Simulation summary

LDA run on TaOI2, point defect V_Ta[0] in a sheet, supercell size: 32 atoms, reference: pure elements (remark: doubtful: it includes the strain energy of another functional's geometry) finished: formation enthalpy = 5.9 eV
r²SCAN run on Zr4C2SbS [P-6m2], point defect V_S[0], supercell size: 32 atoms, reference: pure elements finished: formation enthalpy = 4.6 eV
r²SCAN run on ZnGa2SnN4 [I-4], neutral Sn-on-Zn antisite, 40-atom cell, from the pure elements finished: formation enthalpy = 3.4 eV
r2SCAN+D3(BJ)-ATM run on CaSb3 [C2/m], point defect Ca_Sb[0] (3-fold site), 32-atom supercell, Sb-rich conditions (remark: doubtful: it includes the strain energy of another functional's geometry) finished: formation enthalpy = 1.0 eV